DFT results

r2SCAN+rVV10 shifted to the HSE06 gap predicts that BaBi$_2$Te$_4$ [Cmcm, orthorhombic] has a long-wavelength limit of the optical refractive index n$_∞$ of 4.07, an electronic part of the relative permittivity (ε$_{el}$) of 16.6, a real refractive index (589 nm) of 5.52, a long-wavelength refractive-index anisotropy of 0.439, a birefringence Δn at 589 nm of 0.393 and a photon energy at which the direct absorption coefficient reaches 1 μm⁻¹ of 1.17 eV.
r2SCAN meta-GGA predicts that La2RuZn16 [R3m] has an enthalpy of formation of -0.28 eV atom⁻¹.
r2SCAN meta-GGA gives Y6InSe3S2 [C2/m] a NN Y–S separation of 2.76 Å, a NN Y–Se separation of 2.84 Å and a NN Y–In separation of 2.94 Å.
r2SCAN+rVV10 gives Sn$_5$Se$_4$ [P2$_1$/c, monoclinic] an E_above_hull of 97 meV per atom, a cohesive energy (E$_{coh}$) of 3.45 eV atom⁻¹, a density of 5.82 g/cm³ and a formation energy with SOC of -0.321 eV atom⁻¹.
r2SCAN+rVV10 predicts that C$_{16}$H$_{13}$ClO$_3$S [P$\bar{1}$, triclinic] has a Cl quadrupolar coupling constant C$_Q$ (absolute value) of 69.3 MHz and a highest Cl NQR frequency of 34.7 MHz.
r2SCAN meta-GGA gives Zr$_3$Cu$_4$Sn$_4$ [Immm, orthorhombic] a density of states at the Fermi level of 0.48 per eV per atom.
r2SCAN+rVV10 predicts that Cs3Ce2NpTe6 [C2/m] has a magnitude of the spin contribution to the cerium magnetic moment in the presence of SOC of 1.03 Bohr magnetons and a magnitude of the spin contribution to the neptunium magnetic moment in the presence of SOC of 3.71 Bohr magnetons.
r2SCAN meta-GGA predicts that SrTiGe$_2$O$_7$ [C2, monoclinic] has a number of electrons in occupied 3d states per Ti atom of 1.9, a DOS-weighted average of E − E$_{VBM}$ over occupied Ti 3d states of -3.02 eV, a number of electrons in occupied 4s states per Ge atom of 0.5, a DOS-weighted average of E − E$_{VBM}$ over occupied Ge 4s states of -7.06 eV, a number of electrons in occupied 4p states per Ge atom of 1.0 and a DOS-weighted average of E − E$_{VBM}$ over occupied Ge 4p states of -3.97 eV.
r2SCAN meta-GGA predicts that BaSrNi$_4$Ge$_2$ [P$\bar{6}$m2, hexagonal] has an average volume of barium atoms by Bader partitioning of 28.2 Å^3, an average volume of strontium atoms by Bader partitioning of 20.3 Å^3, an average volume of nickel atoms by Bader partitioning of 16.6 Å^3 and an average volume of germanium atoms by Bader partitioning of 21.6 Å^3.
r2SCAN meta-GGA predicts that SrAlH$_5$ [Pbcm, orthorhombic] has an average volume of strontium atoms by Bader partitioning of 17.9 Å^3, an average volume of aluminum atoms by Bader partitioning of 4.5 Å^3 and an average volume of hydrogen atoms by Bader partitioning of 10.0 Å^3.
r2SCAN meta-GGA predicts that Cu$_3$Ni$_3$Te$_8$ [R$\bar{3}$m, rhombohedral] has a Fermi-level DOS including spin-orbit effects of 0.59 per eV per atom.
r2SCAN meta-GGA gives CaYNi$_2$P$_2$ [P$\bar{3}$m1, trigonal] a 11 component of the elastic stiffness tensor in Voigt notation of 225 GPa, a 12 component of the elastic stiffness tensor in Voigt notation of 92.7 GPa, a 13 component of the elastic stiffness tensor in Voigt notation of 59.5 GPa, a 33 component of the elastic stiffness tensor in Voigt notation of 146 GPa, a 44 component of the elastic stiffness tensor in Voigt notation of 52.1 GPa and a 14 component of the elastic stiffness tensor in Voigt notation of -2.6 GPa.